(11-25) twin grain boundary in WC
functional: PBEsol + Landauer transport
remark: the same calculation in r2SCAN missed its lab check on pure metals' clean boundaries
area-normalized resistance: 6.32 fΩ m²
mean electron reflection probability: 63.3 %
conductance per area from the Landauer formula: 0.1002 ×10¹⁵ S/m²

(32-53) twin GB in TaN (WC prototype)
functional: r2SCAN + Landauer transport
remark: this method missed its lab check on pure metals' clean boundaries; a lower structure may exist; sensitive to the cell, as the crystal has few channels
area-normalized resistance: 44.9 fΩ m²
mean electron reflection probability: 59.1 %
conductance per area from the Landauer formula: 0.01319 ×10¹⁵ S/m²